DFT results

Ca3 Sr7 (P-1, #2) / PET-MAD-S 1.6 (machine-learned potential) (remark: without LO-TO splitting) / top optical phonon: 129 cm⁻¹
MgBeCd2Te4 (Cm) / PET-OMat-S (machine-learned potential) (remark: without LO-TO splitting) / top optical phonon: 420 cm⁻¹
Au3 V1 (P4/nmm, #129) / SevenNet-l3i5 (machine-learned potential) (remark: doubtful: it relaxed to a cell whose proportions differ from the given one's by over 8%; without LO-TO splitting) / top optical phonon: 230 cm⁻¹
C1 V3 (Pnma, #62) / SevenNet-0 (machine-learned potential) (remark: without LO-TO splitting) / top optical phonon: 569 cm⁻¹
Au1 Cs2 H5 (I4mm, #107) / PBEsol (remark: without LO-TO splitting) / top optical phonon: 2040 cm⁻¹
Ag3 Co3 Cu1 (R3m, #160) / PBEsol (remark: without LO-TO splitting) / top optical phonon: 296 cm⁻¹
Mn4CuS8 (F-43m) / PBEsol (remark: not the ground state; without LO-TO splitting) / top optical phonon: 427 cm⁻¹
Mo2 Ni1 Rh1 (I4/mmm, #139) / LDA (remark: without LO-TO splitting) / top optical phonon: 230 cm⁻¹
Ca3 Sr4 Zn2 (C2/m, #12) / SevenNet-l3i5 (machine-learned potential) (remark: doubtful: it relaxed to a cell whose proportions differ from the given one's by over 8%; without LO-TO splitting) / top optical phonon: 177 cm⁻¹
Al1 Na1 P2 Se6 (C2, #5) / MACE-MPA-0+D3(BJ) (machine-learned potential) (remark: without LO-TO splitting) / top optical phonon: 460 cm⁻¹
Bi1 Ca2 F1 (P4/nmm, #129) / optB88-vdW (remark: without LO-TO splitting) / top optical phonon: 298 cm⁻¹
Hf2 In1 N1 (R3m, #160) / PET-OMat-S (machine-learned potential) (remark: without LO-TO splitting) / top optical phonon: 503 cm⁻¹
Ba1 F6 Si1 (Fm-3m, #225) / PET-MAD-S 1.6 (machine-learned potential) (remark: without LO-TO splitting) / top optical phonon: 706 cm⁻¹
Au1 Pd2 Zn6 (P-62m, #189) / PBEsol (remark: without LO-TO splitting) / top optical phonon: 205 cm⁻¹
Fe1 Pt5 (P-62m, #189) / PBEsol (remark: without LO-TO splitting) / top optical phonon: 197 cm⁻¹
Al1 Co1 Ir1 Mg1 (F-43m, #216) / PBEsol (remark: without LO-TO splitting) / top optical phonon: 366 cm⁻¹
C4 Mo1 Ta4 (I4/m, #87) / PBEsol (remark: without LO-TO splitting) / top optical phonon: 741 cm⁻¹
Pb4 Se2 Sn1 Te3 (Cm, #8) / PET-OMAD-S (machine-learned potential) (remark: without LO-TO splitting) / top optical phonon: 119 cm⁻¹
C1 Si4 Sn1 (Imm2, #44) / PET-MAD-S 1.6 (machine-learned potential) (remark: without LO-TO splitting) / top optical phonon: 593 cm⁻¹
Pd1 Pt1 Sc1 Zr1 (F-43m, #216) / PBEsol (remark: without LO-TO splitting) / top optical phonon: 221 cm⁻¹
Bi1 Hf2 Sb1 Ti2 (I4mm, #107) / PBEsol (remark: without LO-TO splitting) / top optical phonon: 301 cm⁻¹
Al4 Ir5 Mo1 (P4/mmm, #123) / PBEsol (remark: without LO-TO splitting) / top optical phonon: 449 cm⁻¹
Ga6Te5Se (Cm) / rVV10 (remark: without LO-TO splitting) / top optical phonon: 266 cm⁻¹
Co1 Ni5 Pd2 (Immm, #71) / PET-OMat-S (machine-learned potential) (remark: without LO-TO splitting) / top optical phonon: 279 cm⁻¹